DFT results

crystal	symmetry	case	theory	work function [eV]
tetragonal In4Se5	I4/m, No. 87	(001) surface	DFT (r2SCAN)	4.39
orthorhombic Al2Hf3Nb2Zr	Pmmm, No. 47	(112) surface	DFT (r2SCAN)	4.32
orthorhombic BeGe2Y	Cmcm, No. 63	(001) surface	r²SCAN+rVV10	3.89
In4Se	I4/m	(310) surface	r²SCAN+rVV10	4.02
rhombohedral C7Cr4Ti3	R-3m, No. 166	(10-14) surface, nonmagnetic calculation	DFT-PBEsol	4.61
hexagonal BNb2Se	P6_3/mmc, No. 194	(0001) surface	DFT-PBEsol	4.94
cubic InRh2Sc	Fm-3m, No. 225	(111) surface	DFT (r2SCAN)	3.11
TiRu4BeSi2	I41/amd	(101) surface	DFT (r2SCAN)	4.34
rhombohedral AlBiSe2	R-3m, No. 166	(01-15) surface	DFT (r2SCAN)	4.78
monoclinic Hf3N12Sc8Ta	C2, No. 5	(101) surface	DFT (r2SCAN)	1.99
cubic AuGa2Li	Fm-3m, No. 225	(110) surface	DFT (r2SCAN)	3.78
cubic GaGe3Nb12	Fm-3, No. 202	(211) surface	DFT (r2SCAN)	3.83
rhombohedral Au3Cs	R-3m, No. 166	(0001) surface	r²SCAN+rVV10	1.48
LiMgTi2TaC2O3	P21/m	(10-2) surface	DFT (r2SCAN)	3.29
monoclinic C3Mo2U2	C2/m, No. 12	(100) surface	DFT-PBEsol	3.95
LiPtAl2	Fm-3m	(111) surface	DFT (r2SCAN)	3.35
tetragonal BaGe3Ru	I4mm, No. 107	(100) surface	DFT (r2SCAN)	3.42
rhombohedral B4Mo	R-3m, No. 166	(01-12) surface	r²SCAN+rVV10	4.75
monoclinic N4NbZr3	C2/m, No. 12	(101) surface	DFT (r2SCAN)	2.35
Mo2CH	R-3m	(10-17) surface	DFT (r2SCAN)	4.19
orthorhombic CoGeZr	Pnma, No. 62	(210) surface	DFT (r2SCAN)	4.17
L10 NiPt	P4/mmm	(100) surface	DFT (r2SCAN)	4.74
orthorhombic Al3Ba	Cmcm, No. 63	(131) surface	DFT (r2SCAN)	3.45
orthorhombic BMo2	Fddd, No. 70	(010) surface	DFT (r2SCAN)	3.84